Simulation summary

compound  space group  functional  remark  ΔEf [eV atom⁻¹]  experiment
K2BaIrO5  No. 71  PBEsol  -  -1.6  -
AgTlVF6  No. 216  PBEsol  -  -2.2  -
ordered Ti0.5Hf0.5N  No. 166  PBEsol  -  -1.9  -
IrPb2  No. 225  HSE06  doubtful: it includes the strain energy of another functional's geometry  0.1  -
Co3Pt2Si5  No. 123  mBEEF  doubtful: it includes the strain energy of another functional's geometry  -0.3  -
Mg4CdHgBe2Se8  Pm  PET-MAD-S 1.6 (machine-learned potential)  -  -1.0  -
ZrCdMg2  P4/mmm  LDA  -  -0.1  -
HgGe2SnS4  No. 65  HSE06  doubtful: it includes the strain energy of another functional's geometry  -0.1  -
Cu3SbSe4  No. 7  BLYP  doubtful: it includes the strain energy of another functional's geometry  -0.1  Cu3SbSe4 (I-42m): formation enthalpy = -178.6 kJ/mol, or -0.2314 eV/atom (298 K, EMF)
HfMoCN  No. 156  OFR2  doubtful: it includes the strain energy of another functional's geometry  -0.6  -
Zr2Cu3AgSi4  No. 21  PBEsol  -  -0.5  -
NbMnNi2  I4/mmm  r²SCAN  -  -0.2  -